Calculated properties

SiOCH model surface of methylated a-SiO₂ (2.8 Si-CH₃/nm², 1.4 OH/nm²), reaction O-H* + SiMe2(C2H4CF3)(NMe2) → O-SiMe2(C2H4CF3)* + HNMe2 (SiMe2(C2H4CF3)(NMe2) = (dimethylamino)dimethyl(3,3,3-trifluoropropyl)silane), A = 1.45 nm², P = 10 Pa
functional: transition-state theory on r²SCAN+rVV10
remark: this method missed its lab check on sticking probabilities; one patch of a glass that a learned potential made; the slab may have a lower form
log10 of net reaction events per site per second at 150 °C, disregarding competing reactions: 0.1
log10 of net reaction events per site per second at 250 °C, disregarding competing reactions: -0.6
log10 of net reaction events per site per second at 350 °C, disregarding competing reactions: -1.1
log10 of net reaction events per site per second at 450 °C, disregarding competing reactions: -1.4